Crystal & Symmetry & Functional & Volume [Å³/atom] \\
\hline
Cu$_2$HfIn & Fm$\bar{3}$m & r²SCAN & 16.0 \\